DFT results

According to PBEsol, NaLiNb2O6 (C2/c) has a formation energy of -2.6 eV atom⁻¹.